Computed values

Compound & Space group & System & Theory & Remark & Result \\
\hline
PtSTe & P3m1 & As dopant on a Te site, 1 in every 9 substituted & DFT (LDA) & - & density of states within about 0.4 eV of the Fermi level 0.253 states/eV per atom \\
MgCo$_{2}$ & P6$_{3}$/mmc & Ni dopant on a Co site (site 2 of 2), 1 in every 24 substituted & DFT-PBEsol & - & density of states within about 0.4 eV of the Fermi level 1.124 states/eV per atom; spin polarisation near the Fermi level -47.81 %; net spin moment of the cell 27.98 μB; largest spin moment on one atom 1.338 μB \\
nickeline (NiAs) & - & neutral Ni on the As site, 32 atoms/cell & PW91 & - & density of states within about 0.4 eV of the Fermi level 0.629 states/eV per atom \\
WMoTe$_{4}$ & - & isolated sheet & DFT-PBEsol & - & density of states within about 0.4 eV of the Fermi level 0.251 states/eV per atom \\
RuB2-type OsB$_{2}$ & - & neutral H at an interstitial site, 24 atoms/cell & DFT-PBE & - & density of states within about 0.4 eV of the Fermi level 0.238 states/eV per atom \\
RhPtO$_{4}$ & Cmmm & - & optB86b-vdW & - & density of states within about 0.4 eV of the Fermi level 0.600 states/eV per atom \\
TaWN$_{2}$ & Pmm2 & C dopant on a N site (next to 2 Ta and 4 W), 8.33% C substitution & r²SCAN+rVV10 & - & density of states within about 0.4 eV of the Fermi level 0.339 states/eV per atom \\
L10 PdAu & P4/mmm & - & PW91 & doubtful & density of states within about 0.4 eV of the Fermi level 0.727 states/eV per atom \\
TiNb$_{3}$C$_{2}$N$_{2}$ & P3m1 & Hf dopant on a Nb site (site 5 of 6), 5.56% Hf substitution & DFT-PBE & - & density of states within about 0.4 eV of the Fermi level 0.543 states/eV per atom \\
W$_{2}$ReO$_{9}$ & Cmmm & neutral O vacancy (site 2 of 4), 24 atoms/cell & rSCAN & - & density of states within about 0.4 eV of the Fermi level 0.307 states/eV per atom \\
PtPdNi$_{2}$Ge$_{4}$ & Pm & - & LDA (VWN) & - & density of states within about 0.4 eV of the Fermi level 0.302 states/eV per atom \\
AgAl & R$\bar{3}$m & neutral Ag self-interstitial, 32 atoms/cell & DFT-PBEsol & - & density of states within about 0.4 eV of the Fermi level 0.320 states/eV per atom \\